Task: estimate the rev-vdW-DF2 result for the loss of one Cl atom from adsorbed MoOCl2 to the Mo(110) surface, leaving MoOCl* and Cl* (remark: this method missed its lab check).
Answer: forward activation barrier from the adsorbed reactant 0.12 eV

Task: estimate the RPBE//rev-vdW-DF2 result for the elementary step RuCl(CO)2* + * → RuCl(CO)* + CO* on Ru(0001).
Answer: forward activation barrier from the adsorbed reactant 0.14 eV

Q: What does rev-vdW-DF2 give for ring opening of adsorbed cyclo[C(CH2CH3)(O)CHCHCHCH] to CH3CH2C(O)CHCHCHCH* on Rh(111) (remark: this method missed its lab check)?
A: The forward activation barrier from the adsorbed reactant is 0.63 eV.

Task: estimate the r²SCAN+rVV10//rev-vdW-DF2 result for the elementary step *SiIOCH(CH2N(CH3)2)(CH3) → *SiOCH(CH2N(CH3)2)(CH3) + *I over NiSi2(111) (Si-terminated) (remark: the same calculation in rev-vdW-DF2 missed its lab check; close to its periodic image, so may depend on the cell's size).
Answer: forward activation barrier from the adsorbed reactant 0.04 eV